formula	space group	system	functional	remark	result
NaLiZnSe2	C2/m	(110) surface, 15.2 Å film	optB88-vdW	doubtful: it includes the strain energy of another functional's geometry	surface energy 0.57 J/m2
BiIrTh	F-43m, cubic	-	PET-MAD-S 1.6+D3(BJ) (machine-learned potential)	-	volume 26.1 Å³/atom
Sn2Ge7C3	Cm	neutral Ge vacancy (site 2 of 7), 48-atom cell	r²SCAN	-	density of states within about 0.4 eV of the Fermi level 0.145 states/eV per atom
AlFeMn	P4/nmm, tetragonal	(100) facet, 4.2 Å thick film	PBEsol+DMFT	-	largest lasting moment of a d shell in the paramagnet 3.463 μB; largest instantaneous moment of a d shell 3.626 μB
NbZrTe₄	C2/m, monoclinic	two-dimensional crystal, 2-layer-thick film	r2SCAN+D3(BJ)	-	mean distance to the nearest neighbour 2.832 Å; height between the outermost atoms 10.44 Å; mean spacing of the layers 6.783 Å
Al₅P₂As₂Sb	Cm, monoclinic	-	PET-OMAD-S (machine-learned potential)	-	lowest optical phonon at the zone centre (negative if imaginary) 64.85 cm⁻¹
Li7TaO6	R3	Zn substituting for Li (site 2 of 3), 1 in 14	r2SCAN+D3(BJ)-ATM	-	calculated widest gap near the Fermi level 3.039 eV; calculated gap between filled and empty levels 0.864 eV
Ag3Zn6Ga2BO12	I222	-	r²SCAN	-	density 6.166 g/cm³; mean distance to the nearest neighbour 1.866 Å; lattice constant a 4.822 Å; lattice constant b 8.236 Å; lattice constant c 14.35 Å; mean distance from B to its 4 nearest neighbours 1.495 Å